| compound | space group | case | theory | result |
|---|---|---|---|---|
| Be$_{4}$RuGe | F$\bar{4}$3m | - | optPBE-vdW | lowest zone-center optical phonon frequency (negative if imaginary) 175.8 1/cm |
| Mn$_{2}$GeCl$_{6}$ | C2/m | spin spiral, turn angle 90° | rVV10 | nearest-neighbor distance averaged over all atoms 2.566 Å |
| RbYO2 | P63/mmc | at 10 GPa | DFT (PBEsol) | C$_{33}$ 209.8 GPa; C$_{44}$ 49.86 GPa; ν$_{H}$ 0.293; polycrystalline longitudinal sound velocity 6.181 km/s; transverse acoustic velocity v$_{T}$ in polycrystalline form 3.342 km/s; Debye temperature Θ$_{D}$ from the average sound velocity 448.3 K |
| Na$_{2}$MnI$_{6}$ | Fm$\bar{3}$m | - | HSE06 hybrid DFT | magnetization M 0.3 μB per atom |
| AlSiO$_{3}$ | P$\bar{3}$1m | - | r2SCAN meta-GGA | calculated band gap 5.9 eV |
| Sc8Si | I4/mmm | on the lattice of Hf8Si | r2SCAN meta-GGA | bulk elastic modulus 81 GPa |
| nickel(III) fluoride (NiF$_{3}$) | Pm$\bar{3}$m | - | r2SCAN meta-GGA | density of states within about 0.2 eV of the Fermi energy 0.153 states/eV per atom; mean magnitude of the group velocity on the Fermi surface 5.268 10⁵ m/s; Hill-averaged shear modulus G$_{H}$ 61.05 GPa; aggregate Young's modulus Y (VRH) 156.3 GPa; C$_{11}$ 291.7 GPa; C$_{12}$ 32.28 GPa |
| Sr$_{3}$PbO$_{4}$ | Pm$\bar{3}$m | - | LDA (VWN) | electron band mass 0.32 m_0 |